Computed values

Q: What does GGA-PBEsol give for a neutral vacant Mg site in MgInAlO4 [R3m] (28-atom cell, from the pure elements)?
A: The formation energy E_f is 9.12 eV.

Q: What does MACE-MPA-0 (machine-learned potential) give for a CaZrCo4Si4(010) slab [C2/m] (5.7 Å film)?
A: The surface energy is 1.98 J/m².

Task: estimate the GGA-PBEsol result for a Li2ClF(110) slab [P4/mmm] (16.5 Å film).
Answer: surface energy -0.24 J/m²

Task: estimate the HSE06 result for a Ti substitutional on Sn in ZrSnSe4 [P-3m1] (1 in 4).
Answer: theoretical largest gap near EF 0.418 eV and theoretical gap between the highest occupied and lowest unoccupied levels 0.418 eV